formula; space group; system; method; remark; defect formation energy [eV]
ordered W₀.₅Mo₀.₅Te₂; P-6m2; neutral tellurium-on-molybdenum antisite (TeMo), pure-element reservoirs, 24-atom supercell; PBE; doubtful: it includes the strain energy of another functional's geometry; 3.92